compound	space group	case	theory	remark	result
tetragonal NbNi2Si2	I4/mmm, tetragonal	-	HSE06	-	elastic tensor component C33 340.7 GPa; elastic tensor component C44 100.1 GPa; Poisson's ratio (Voigt–Reuss–Hill average) 0.304; polycrystalline longitudinal sound velocity 6.972 km/s; transverse sound velocity vt of the polycrystalline aggregate 3.701 km/s; Debye temperature (elastic) 528.4 K
Li6Cl2I3Br	P1	-	CAM-B3LYP	doubtful: it includes the strain energy of another functional's geometry	ΔH_mix relative to Li3ClI2 (Imm2) and Li3ClBr2 (Imm2) 3.989 meV atom⁻¹
tetragonal TiCo2Pt	P4/mmm, tetragonal	biaxial ε∥ = -0.75%, (001) plane	EAM (force field)	doubtful: it relaxed to a cell whose proportions differ from the given one's by over 8%; without LO-TO splitting	top zone-centre optical mode 305 cm⁻¹
orthorhombic PtCo2NiGe2	Pmm2, orthorhombic	-	rev-vdW-DF2	doubtful: it includes the strain energy of another functional's geometry	ΔH_mix relative to PtNi3Ge2 (P4mm) and PtCo3Ge2 (P4mm) 14.61 meV atom⁻¹
tetragonal Ni2AuGa	P4/mmm, tetragonal	(001)-plane biaxial strain: +2.4%, cell clamped out of plane	PET-OMat-S (machine-learned potential)	without LO-TO splitting	top zone-centre optical mode 205 cm⁻¹
VMnAl	I4mm	-	LDA	-	lowest ω_opt(Γ) (< 0 if imaginary) 226.8 cm⁻¹
rhombohedral Al4NP2As	R3m, rhombohedral	P = 6 GPa	CHGNet 0.3.0 (machine-learned potential)	doubtful: it relaxed to a cell whose proportions differ from the given one's by over 8%	lowest ω_opt(Γ) (< 0 if imaginary) 45.00 cm⁻¹
rhombohedral Ta2C	R-3m, rhombohedral	-	r²SCAN+D3(BJ)+SOC	-	N(E) within ~0.2 eV of EF 0.481 states/eV per atom; mean Fermi speed 3.516 10⁵ m/s
rhombohedral Sn5Pb2Si3	R3m, rhombohedral	-	PBEsol	-	mass density 6.002 g/cm³; mean distance to the closest neighbouring atom 2.667 angstrom; lattice parameter a 4.085 angstrom; lattice parameter c 62.72 angstrom; mean distance d_avg of the 4 nearest atoms from the Pb site 3.311 angstrom
orthorhombic YMoN3	Ama2, orthorhombic	-	LDA	-	enthalpy of formation -1.22 eV/atom
rhombohedral SrGeCl	R-3m, rhombohedral	-	r2SCAN	-	mass density 3.790 g/cm³; mean distance to the closest neighbouring atom 2.789 angstrom; lattice parameter a 4.246 angstrom; lattice parameter c 32.95 angstrom; mean distance d_avg of the 4 nearest atoms from the Cl site 3.110 angstrom
HfZrMoCu	P4mm	-	PBEsol	-	direction-averaged ρλ 9.332 10⁻¹⁶ Ω m²; ρ0λ within the basal plane 8.864 10⁻¹⁶ Ω m²; ρλ along the c-axis 10.44 10⁻¹⁶ Ω m²; Poisson's ratio (Voigt–Reuss–Hill average) 0.345; polycrystalline longitudinal sound velocity 4.508 km/s; transverse sound velocity vt of the polycrystalline aggregate 2.195 km/s
orthorhombic In4PAsSb2	Pmm2, orthorhombic	biaxial ε∥ = -0.5%, (001) plane	PET-OMat-S+D3(BJ) (machine-learned potential)	-	strain-induced change in total energy 0.306 meV atom⁻¹; avg. in-plane stress (+ = tension) -0.314 GPa
Li4Cl3Br	Pm-3m	+1.2% biaxial strain in the (001) plane	r2SCAN	-	strain-induced change in total energy 0.946 meV atom⁻¹; avg. in-plane stress (+ = tension) 0.688 GPa
monoclinic Sn2Si	C2/m, monoclinic	-	r2SCAN	-	V/N 29.5 Å³/atom
orthorhombic MnPd2PtO6	Cmmm, orthorhombic	-	vdW-DF2	-	N(E) within ~0.2 eV of EF 0.432 states/eV per atom; degree of spin polarisation around EF -39.93 %; largest atomic spin magnetic moment 3.815 μB